At the r²SCAN+rVV10 level, manganese tantalum telluride (MnTaTe2) [P3m1, no. 156] (remark: the magnetic order is undecided) shows a magnetic moment of 0.49 μB/atom. According to DFT-HSE06, magnesium vanadium oxide (MgV4O5) [I4/m, no. 87] has a magnetic moment of 0.00 μB/atom. According to r²SCAN+rVV10, ScSnSbS5 [Pnma, no. 62] has a magnetic moment of 0.00 μB/atom. According to DFT-r2SCAN, titanium tin silicide (TiSnSi) [Fdd2, no. 43] has a magnetic moment of 0.00 μB/atom. At the DFT-r2SCAN level, cadmium beryllium oxide (Cd4BeO5) [I41/amd, no. 141] shows a magnetic moment of 0.00 μB/atom. According to DFT-r2SCAN, the Y-V-Ni compound Y3V4Ni2 [Fddd, no. 70] has a magnetic moment of 0.00 μB/atom. According to DFT-r2SCAN, ScTiCN [R3m] has a magnetic moment of 0.00 μB/atom. According to r²SCAN+rVV10, the Sr-Hg-In compound Sr2HgIn [Fm-3m, no. 225] has a magnetic moment of 0.00 μB/atom. According to r²SCAN+U, calcium manganese iron oxide (CaMn2Fe14O24) [Cm, no. 8] has a magnetic moment of 0.98 μB/atom. At the r²SCAN+rVV10 level, Ag2Hg2GeO5 [C2, no. 5] shows a magnetic moment of 0.00 μB/atom. According to DFT-r2SCAN, monoclinic LiVO3 [C2/c, no. 15] has a magnetic moment of 0.00 μB/atom. According to DFT-r2SCAN, Nb3Mn2Pd [I41/amd] has a magnetic moment of 0.00 μB/atom. According to r²SCAN+rVV10, ordered Mg0.75Cd0.25Te [P-43m, no. 215] has a magnetic moment of 0.00 μB/atom. According to DFT-r2SCAN, titanium silicide (Ti5Si) [R32, no. 155] has a magnetic moment of 0.00 μB/atom. At the DFT-r2SCAN level, the Mn-Ru compound MnRu4 [R-3m, no. 166] shows a magnetic moment of 0.00 μB/atom. At the DFT-r2SCAN level, the Ta-Ru-Au compound Ta2RuAu [Fm-3m, no. 225] (remark: the magnetic order is undecided) shows a magnetic moment of 0.00 μB/atom. According to DFT-r2SCAN, cobalt iridium phosphide (CoIrP) [Pnma, no. 62] has a magnetic moment of 0.00 μB/atom. At the DFT-r2SCAN level, Sc4ZrN2 [R3m] shows a magnetic moment of 0.09 μB/atom. At the DFT-r2SCAN level, strontium manganese germanide (SrMn2Ge) [P4/nmm, no. 129] shows a magnetic moment of 0.11 μB/atom. According to r²SCAN+U, AlVO(BO3) [Pnma, no. 62] has a magnetic moment of 0.00 μB/atom. According to DFT-r2SCAN, HoFe4Al8 [I4/mmm] (remark: 4f moments left out) has a magnetic moment of 0.54 μB/atom. At the r²SCAN+rVV10 level, Pb8O7S [Pm] shows a magnetic moment of 0.00 μB/atom. According to r²SCAN+rVV10, ZrAsF [Pnma, no. 62] has a magnetic moment of 0.00 μB/atom. According to DFT-r2SCAN, NaAl(CO3)(OH)2 [Imma, no. 74] has a magnetic moment of 0.00 μB/atom.